According to vdW-DF-cx, LaFeIrSn2 in I-4m2 (remark: not the ground state) has a magnetic moment per atom of 0.5 μB/atom. According to TM, Fe3PtNi4 in C2/m (-4.5% biaxial strain in the (010) plane) has a magnetic moment per atom of 1.4 μB/atom. According to DFT (PBEsol), CrIr3 in Pm-3m (+0.75% shear strain between [110] and [001]) has a magnetic moment per atom of 0.3 μB/atom. At the DFT (PBEsol) level, FeCoNi3 in Imm2 shows a magnetic moment per atom of 1.2 μB/atom. According to DFT (PBEsol), Co3Ni4 in I4/mmm (+0.8% uniaxial strain along [001]) has a magnetic moment per atom of 1.0 μB/atom. According to HSE06 hybrid DFT, dicobalt boride in I4/mcm (-1% uniaxial strain along [110]) (remark: doubtful: the cell isn't fully relaxed) has a magnetic moment per atom of 1.0 μB/atom. When unstrained Co2B (Al2Cu type, I4/mcm) is measured, the saturation moment per atom is 0.507 μB (bulk magnetic measurements). At the PBEsol+SOC level, CoNi2In3 in P-3m1 shows a magnetic moment per atom of 0.1 μB/atom. According to rVV10, Sn2MnSe3S3 in Cm (+1.5% biaxial strain in the (001) plane, other dimensions held) has a magnetic moment per atom of 0.3 μB/atom.